We ran GGA-PBEsol on Fr₂ScAgCl₆ in Fm-3m, No. 225 and found that its V/N is 28 Å^3/atom.
When a neutral Sr-site vacancy in Sr₂AlNbO₆ in I4/m, No. 87 (40-site supercell) is calculated with HSE (remark: doubtful: a missing or small moment may come from starting with too little spin, or none), the calculated largest gap near EF is 4.554 eV and the calculated E_gap (HOMO-LUMO) is 0.000 eV.
When a sheet of Hf₃Ti₂S₁₀ is calculated with HISS, the electron affinity (EA) is 5.3 eV.
When the half-Heusler LiZnAs (110) surface (film 4.2 angstroms in thickness) is calculated with GGA-PBEsol, the E_vac − E_VBM is 4.1 eV.
When Y₂MnS₄ in I4₁/amd, No. 141 is calculated with mBEEF, the largest local magnetic moment (spin contribution) is 4.473 μB.
We ran r²SCAN on the Nb₅Al (010) surface in Cmmm, No. 65 (film 6.8 angstroms in thickness) and found that its mean nearest-neighbor separation is 2.803 Å, its film thickness t from the outermost nuclear positions is 4.543 Å and its shortest interatomic distance is 2.771 Å.
We ran PET-OMAD-S (machine-learned potential) on SrZn₃ in C2/m, No. 12 and found that its Voigt–Reuss–Hill shear modulus is 18.94 GPa, its Young's modulus (Voigt–Reuss–Hill average) is 50.38 GPa, its VRH Poisson's ratio is 0.330, its polycrystalline P-wave velocity is 3.522 km/s, its transverse sound velocity vt of the polycrystalline aggregate is 1.775 km/s and its elastic Debye temperature θD is 219.8 K.
When Ag₃P₁₁ in Cm, No. 8 is calculated with HSE, the calculated largest gap near EF is 1.492 eV and the calculated E_gap (HOMO-LUMO) is 1.492 eV.
When KIrS₂ in R3m, No. 160 is calculated with r2SCAN-L, the orientationally averaged effective hole mass (harmonic average) is 1.060 m_e.
We ran WC on Pt₂ZnGa₂ in P-3m1, No. 164 and found that its density of states N(E) averaged over approximately EF ± 0.4 eV is 0.304 states/eV per atom.
When the (010) surface of Ni2AgSn in Ama2 (9.6 Å film) is calculated with r²SCAN, the work function is 4.5 eV.
When LiCu₂Si in Fm-3m, No. 225 is calculated with HSE, the calculated energy band gap is 0.0 eV.
We ran r²SCAN on neutral As on the Ga site (site 2 of 3) in In₄Ga₃PAs₆ in P1, No. 1 (28-site supercell) and found that its average displacement of first-nearest-neighbor atoms away from the defect site is 0.127 Å and its largest host-atom relaxation distance is 0.170 Å.
When the Ti₂NbCN₂ (100) surface in I4mm, No. 107 (film 7.6 angstroms in thickness) is calculated with GGA-PBEsol, the work function is 3.4 eV.
We ran r2SCAN+D3(BJ) on the BaMgBiH (100) surface in P4/nmm, No. 129 (film 9.4 angstroms in thickness) and found that its calculated energy band gap is 1.4 eV.
We ran HISS on a (10-10) film of Hf₆Sb₂As (~13 Å thick, indexed on the ordered crystal's axes) and found that its work function is 4.0 eV.
We ran PBEsol+DMFT on PdFe4Ni2 in P-1 and found that its largest lasting magnetic moment of any d shell in the paramagnetic regime is 2.273 μB and its highest instantaneous on-site magnetic moment of the d electrons is 2.622 μB.
We ran PET-OMat-S (machine-learned potential) on Nb₄MnFe₅Al₂ in Amm2, No. 38 and found that its V/N is 14 Å^3/atom.
We ran r²SCAN on the TlAt (001) surface in Fm-3m, No. 225 (film 10.5 angstroms in thickness) and found that its surface energy per unit area is 0.1 J/m2.
When W substituting for Ta in D022 TaAl3 in I4/mmm (1 in 9) is calculated with HSE, the density of states N(E) averaged over approximately EF ± 0.4 eV is 0.131 states/eV per atom.
When a neutral Se-site vacancy (site 1 of 4) in CdZn₄Se₄Te in Cm, No. 8 (relative to the pure elements, supercell of 30 atoms) is calculated with SCAN+rVV10 (remark: doubtful: it includes the strain energy of another functional's geometry), the formation energy E_f is 3.3 eV.
We ran N12-SX on Y₄Sb₂PBi in P4/mmm, No. 123 (remark: doubtful: it includes the strain energy of another functional's geometry) and found that its mixing energy relative to Y₄Sb₃Bi and Y₄P₃Bi in the Pm-3m structure is 55.49 meV per atom.
We ran r2SCAN+D3(BJ)-ATM on Y₃Sc₂AlPN₅ in P1, No. 1 (mid pair) and found that its calculated largest gap near EF is 0.439 eV and its calculated E_gap (HOMO-LUMO) is 0.439 eV.
When the CuAlSeTe (010) surface in Cc, No. 9 (film 12.2 angstroms in thickness) is calculated with WC (remark: doubtful: it includes the strain energy of another functional's geometry), the surface energy per unit area is 0.5 J/m2.
When the Ru₂Rh₂NiAl₅ (110) surface in P4mm, No. 99 (film 4.2 angstroms in thickness) is calculated with GGA-PBEsol, the work function is 4.8 eV.
We ran GGA-PBEsol on the Pt₄AuCu (110) surface in P4/mmm, No. 123 (film 9.8 angstroms in thickness) and found that its density of states N(E) averaged over approximately EF ± 0.2 eV is 1.276 states/eV per atom.
When a neutral Zn-site vacancy in MgCdZn₂O₄ in P-42m, No. 111 (relative to the pure elements, supercell of 32 atoms) is calculated with r2SCAN+D3(BJ), the formation energy E_f is 6.3 eV.
We ran GGA-PBEsol on the CuAl₂Se₄ (101) surface in I-42m, No. 121 (film 9.5 angstroms in thickness) and found that its work function is 5.8 eV.
We ran HSE on a Ge-on-Sb substitution in a sheet of BiSbSeTe₂ (1/7 substitution) (remark: doubtful) and found that its E_vac − E_VBM is 5.6 eV.
We ran HSE on Pb₃Nb₂O₈ in R-3m, No. 166 and found that its ΔHf is -2.0 eV/atom.
We ran r²SCAN on the NbMo₃ (0001) surface in R-3m, No. 166 (film 4.6 angstroms in thickness) and found that its mean nearest-neighbor separation is 2.481 Å, its film thickness t from the outermost nuclear positions is 3.311 Å and its shortest interatomic distance is 2.378 Å.
When the Ti₃W (001) surface in Cmcm, No. 63 (film 6.6 angstroms in thickness) is calculated with HSE (remark: doubtful: it includes the strain energy of another functional's geometry), the surface energy per unit area is 2.3 J/m2.